Computed values

compound	space group	method	result	experiment
ZrS2	#87	r2SCAN+rVV10	calculated VBM–CBM gap 1.5 eV	ZrS2 (phase not stated): band gap 1.68 eV (single crystal, 298 K, indirect, E perpendicular to c, optical transmission)
MgIr3In2	#123	DFT-r2SCAN	shear modulus of elasticity 87.8 GPa; E-modulus 228 GPa; negative ratio of transverse to axial strain 0.30; density 14.3 g/cc; inverse volume compressibility 187 GPa; Ranganathan–Ostoja-Starzewski anisotropy index 0.37	-
CuBeGaSe3	#8	DFT-r2SCAN	Pugh's ductility index (B/G) 1.89; speed of longitudinal sound waves 4.87 km s⁻¹; S-wave velocity VS 2.71 km s⁻¹; average elastic wave velocity vm 3.02 km s⁻¹; Debye characteristic temperature 330 K; κ_min 0.77 W/m·K	-
Ca2GeBr6	#162	r2SCAN+rVV10	average net Bader charge per Ca atom 1.55 e; average net Bader charge per Ge atom 1.01 e; average net Bader charge per Br atom -0.69 e	-
Cs2PtH4	#136	r2SCAN+SOC	spin splitting of the valence band 0.00 meV; linear-in-k valence-band spin-splitting parameter 0.00 eV Å; spin splitting ΔCB 0.00 meV; conduction-band spin-splitting constant α 0.00 eV Å	-
Mn5CrO8	#12	r2SCAN+U shifted to the HSE06 gap	n∞ 2.16; high-frequency dielectric constant 4.68; n at 589 nm 2.27; double refraction at long wavelengths 0.262; birefringence Δn at 589 nm 0.324; photon energy at which the direct absorption coefficient reaches 1 μm⁻¹ 2.74 eV	-
BaAuSnTe3	#11	r2SCAN+rVV10	Ba 5d PDOS at EF (states/eV/Ba atom) 0.15; Au 5d PDOS at EF (states/eV/Au atom) 0.14; Sn 5s PDOS at EF (states/eV/Sn atom) 0.38; Sn 5p PDOS at EF (states/eV/Sn atom) 0.041; Te 5s PDOS at EF (states/eV/Te atom) 0.007; Te 5p PDOS at EF (states/eV/Te atom) 0.43	-
AgMn(SeO4)2	#2	DFT-HSE06	calculated Eg^dir 3.04 eV	-
Sc2RhPt5	#55	DFT-r2SCAN	density of states at the Fermi energy 0.82 per eV per atom	-
CsCeIn2Cl6	#146	r2SCAN+U	number of electrons in occupied 5p states per Cs atom 6.0; band center ε_5p − E_VBM of occupied Cs states -7.89 eV; number of electrons in occupied 5d states per Ce atom 1.5; number of electrons in occupied 4f states per Ce atom 1.2; band center ε_4f − E_VBM of occupied Ce states -0.20 eV; number of electrons in occupied 5s states per In atom 1.9	-
Rh4PtAl5	#123	DFT-r2SCAN	nearest-neighbour bond length d(Rh–Al) 2.57 angstrom; nearest-neighbour bond length d(Pt–Al) 2.62 angstrom	-
AmSiF7	#4	DFT-r2SCAN	silicon electric field gradient (Vzz) -0.148 ×10²¹ V/m²; (Vxx − Vyy)/Vzz at the Si site 0.72	-